Pt2MnAl in I4/mmm, (114) surface; r2SCAN meta-GGA; WF 4.43 eV
tetragonal AlIr₂O₆ in P4₂/mnm, tetragonal, (101) slab; r2SCAN meta-GGA; WF 6.57 eV
Ni6Au11Ge7 in P21, (001) surface, no spin; r2SCAN meta-GGA; WF 4.96 eV
hexagonal MnPd₃ in P6₃/mmc, hexagonal, (0001) slab; r2SCAN meta-GGA; WF 4.77 eV
ScTe in Fm-3m, (100) surface; r2SCAN+rVV10; WF 3.53 eV
orthorhombic MoNiPd in Pmmn, orthorhombic, (010) slab, spin-unpolarized; r2SCAN meta-GGA; WF 5.07 eV
Pd4Hg3Cd in I4/mmm, (100) surface; r2SCAN meta-GGA; WF 4.36 eV
TiSeS in P21/m, (001) surface; r2SCAN+rVV10; WF 5.73 eV
eta-AuSn4 in Ccce, (130) surface; r2SCAN meta-GGA; WF 4.14 eV
tetragonal zirconium monosilicide in I4₁/amd, tetragonal, (001) slab; r2SCAN meta-GGA; WF 3.16 eV
orthorhombic Ta₃Co₃GaSiAs in P2₁2₁2₁, orthorhombic, (010) slab, spin-unpolarized; r2SCAN meta-GGA; WF 4.68 eV
Y3Pd in Pnma, (010) surface; r2SCAN meta-GGA; WF 2.89 eV